With LDA, we obtain for In2Sn (001) (C2/m, #12) (13.0 Å slab) (remark: doubtful) an average DOS within approximately ±0.2 eV of the Fermi level of 0.465 states/eV per atom.

Calculations on CaIrGaAl (001) (C2/m, #12) (21.3 Å slab) with OFR2 yield an average DOS within approximately ±0.2 eV of the Fermi level of 0.549 states/eV per atom.

With HSE06, we obtain for the (010) surface of Ag2CuZn3 (Cmmm) (12.6 Å film) an average DOS within approximately ±0.2 eV of the Fermi level of 0.228 states/eV per atom.

With r2SCAN+rVV10, we obtain for Ti6Ni7 (10-11) (R-3m, #166) (12.1 Å slab) an average DOS within approximately ±0.2 eV of the Fermi level of 1.193 states/eV per atom.

Calculations on a (100)-oriented film of Ta4N5 (thickness: approx. 14 Å) with r²SCAN yield an average DOS within approximately ±0.2 eV of the Fermi level of 0.271 states/eV per atom.

With PBEsol, we obtain for a (100)-oriented film of Ba3AuAg3 (thickness ≈ 11 Å, indices referred to the ordered cell) an average DOS within approximately ±0.2 eV of the Fermi level of 0.619 states/eV per atom.

Calculations on Ir2ZnAl (110) (Fm-3m, #225) (10.6 Å slab) with r²SCAN (remark: doubtful) yield an average DOS within approximately ±0.2 eV of the Fermi level of 0.440 states/eV per atom.

Calculations on the (100) surface of PdCu8 (I4/mmm) (11.5 Å film) with HSE06 (remark: doubtful) yield an average DOS within approximately ±0.2 eV of the Fermi level of 0.234 states/eV per atom.

With r²SCAN, we obtain for Ta2WMn (110) (Fm-3m, #225) (11.1 Å slab) an average DOS within approximately ±0.2 eV of the Fermi level of 0.691 states/eV per atom, a spin polarisation in the vicinity of the Fermi level of -21.01 % and a largest atomic spin magnetic moment of 3.648 μ_B.

With r2SCAN+D3(BJ)-ATM+SOC, we obtain for Zr3Nb2N5 (100) (C2/m, #12) (18.4 Å slab) an average DOS within approximately ±0.2 eV of the Fermi level of 0.304 states/eV per atom.

Calculations on W4AlSe8 (001) (F-43m, #216) (10.1 Å slab) with HSE03 yield an average DOS within approximately ±0.2 eV of the Fermi level of 0.341 states/eV per atom.

Calculations on V3WAl2C2 (11-20) (P3m1, #156) (7.3 Å slab) with SOGGA yield an average DOS within approximately ±0.2 eV of the Fermi level of 0.632 states/eV per atom.

Calculations on a (100) film of VGeSb (about 7 Å thick (on the ordered crystal's own axes), with Ta for the outermost V) with PBEsol yield an average DOS within approximately ±0.2 eV of the Fermi level of 0.813 states/eV per atom.

With HSE06, we obtain for Fe4CoAl2 (0001) (R-3m, #166) (17.3 Å slab) an average DOS within approximately ±0.2 eV of the Fermi level of 0.365 states/eV per atom, a spin polarisation in the vicinity of the Fermi level of -32.91 % and a largest atomic spin magnetic moment of 3.049 μ_B.

Calculations on YScCu (101) (P4/nmm, #129) (11.1 Å slab) with PBEsol yield an average DOS within approximately ±0.2 eV of the Fermi level of 1.163 states/eV per atom.

With SG4, we obtain for Sc3Pd2Ni (10-10) (P-3m1, #164) (3.9 Å slab) an average DOS within approximately ±0.2 eV of the Fermi level of 0.744 states/eV per atom.

Calculations on PdAsO4 (110) (I41md, #109) (6.9 Å slab) with LDA yield an average DOS within approximately ±0.2 eV of the Fermi level of 0.374 states/eV per atom.

With rev-vdW-DF2, we obtain for HfTa3WC5 (110) (I4mm, #107) (4.5 Å slab) (remark: doubtful) an average DOS within approximately ±0.2 eV of the Fermi level of 0.446 states/eV per atom.

With LDA, we obtain for PtTe5 (P2/m, #10) an average DOS within approximately ±0.2 eV of the Fermi level of 0.281 states/eV per atom.

Calculations on ZrNbCGe (P-3m1, #164) with r2SCAN+rVV10 yield an average DOS within approximately ±0.2 eV of the Fermi level of 0.368 states/eV per atom.

Calculations on Sc6Ga2N (111) (Fm-3m, #225) (5.0 Å slab) with r²SCAN yield an average DOS within approximately ±0.2 eV of the Fermi level of 1.237 states/eV per atom.

With PBEsol, we obtain for a (010) film of CaY2Te3 (about 9 Å thick, with Pb for the outermost Ca) an average DOS within approximately ±0.2 eV of the Fermi level of 0.701 states/eV per atom.

With BEEF-vdW, we obtain for NiCu3 (Pmmn) an average DOS within approximately ±0.2 eV of the Fermi level of 0.416 states/eV per atom.

With PBEsol, we obtain for the (001) surface of MgScPt (Pnma) (16.5 Å film) an average DOS within approximately ±0.2 eV of the Fermi level of 0.653 states/eV per atom.